Compound  Symmetry  System  Method  Remark  Result
GaMn₂AgSe₄  I4̄2m  -  PET-OMat-S+D3(BJ) (machine-learned potential)  not the ground state  lowest optical phonon frequency at Γ (imaginary shown as negative) 37.01 cm^-1
V₂TiC₂  R3̄m  -  HSE06  -  lowest optical phonon frequency at Γ (imaginary shown as negative) 157.6 cm^-1
Al₂LuYO₆  R3̄  -  r2SCAN  -  lowest optical phonon frequency at Γ (imaginary shown as negative) 106.3 cm^-1; ε∞ (isotropic average) 3.337; direction-averaged n(0) 1.827; optical birefringence (extraordinary minus ordinary) 0.003
Zn₅MgO₆  P3̄m1  -  PBEsol  -  lowest optical phonon frequency at Γ (imaginary shown as negative) 65.86 cm^-1
AlCd₃ScO₆  R3m  12 GPa  r2SCAN  -  lowest optical phonon frequency at Γ (imaginary shown as negative) -36.15 cm^-1
RuW₂Nb₂Ta  Cmmm  -  PET-OMAD-S (machine-learned potential)  -  lowest optical phonon frequency at Γ (imaginary shown as negative) 53.89 cm^-1
MoW₂TaN₄  Pmm2  -  PBEsol  -  lowest optical phonon frequency at Γ (imaginary shown as negative) 111.0 cm^-1; λep 1.234; electron mean free path λ (300 K) 2.723 nm
CuLaBaS₄  I4mm  -  MACE-MPA-0 (machine-learned potential)  -  lowest optical phonon frequency at Γ (imaginary shown as negative) 65.29 cm^-1
SnSi₂Ge₂  Cm  0.5 GPa  PBEsol  -  lowest optical phonon frequency at Γ (imaginary shown as negative) 51.79 cm^-1
Ru₂LaGeP  I4mm  -  HSE06  -  lowest optical phonon frequency at Γ (imaginary shown as negative) 118.2 cm^-1
SnHgLi₂SeTe₃  Cm  +2.4% [010] uniaxial strain, lateral dimensions fixed  PBEsol  -  lowest optical phonon frequency at Γ (imaginary shown as negative) 32.73 cm^-1
Rh₂FeTa₃  P4/mmm  lattice fixed to that of Hf₃FeRh₂  PBEsol  -  lowest optical phonon frequency at Γ (imaginary shown as negative) 52.87 cm^-1
Nb₄N₅  I4/m  biaxially strained by -1.6% in the (001) plane  PET-MAD-S 1.6 (machine-learned potential)  -  lowest optical phonon frequency at Γ (imaginary shown as negative) 136.1 cm^-1
V₂TiN  P4/nmm  -  HSE06  -  lowest optical phonon frequency at Γ (imaginary shown as negative) 73.80 cm^-1
caesium tantalate (CsTaO₃)  R3̄  -  PBEsol  -  lowest optical phonon frequency at Γ (imaginary shown as negative) 68.66 cm^-1; ε∞ (isotropic average) 3.734; direction-averaged n(0) 1.932; optical birefringence (extraordinary minus ordinary) -0.182
InGa3P2Sb2  Pm  -4.5% uniaxial strain along [100]  r2SCAN  -  lowest optical phonon frequency at Γ (imaginary shown as negative) 13.93 cm^-1